{"formula": "monoclinic hafnia", "case": "nitrogen-strontium pair (N_O–Sr_Hf), charge +2, spin 1/2, on the O site with 3 Hf at a mean 2.08 Å, about C1 symmetry, nucleus: O with 1 N at 1.38 Å and 3 Hf at 2.24 to 2.37 Å, 1.38 Å from the atom with the most spin", "xc": "r2SCAN on HSE06 geometries", "e²qQ/h for ¹⁷O [MHz]": -11.7, "spin-up minus spin-down electron count in the atom's Voronoi cell [electrons]": 0.108}
{"formula": "baddeleyite (zirconium dioxide)", "case": "gallium-lanthanum pair (Ga_Zr–La_Zr), charge -1, spin 1/2, about C1 symmetry, nucleus: O with 1 O at 2.12 Å and 3 Zr at 2.14 to 2.18 Å, with the most spin", "xc": "r2SCAN on HSE06 geometries", "remark": "this charge is never the stable one", "e²qQ/h for ¹⁷O [MHz]": -6.71, "spin-up minus spin-down electron count in the atom's Voronoi cell [electrons]": 0.484}
{"formula": "α-aluminum oxide", "sg": "R-3c, rhombohedral", "case": "carbon-hafnium pair (C_O–Hf_Al), charge 0, spin 1/2, about C1 symmetry, nucleus: O with 4 Al at 1.85 to 2.01 Å, 2.67 Å from the atom with the most spin", "xc": "r2SCAN on HSE06 geometries", "e²qQ/h for ¹⁷O [MHz]": 2.70, "spin-up minus spin-down electron count in the atom's Voronoi cell [electrons]": 0.033}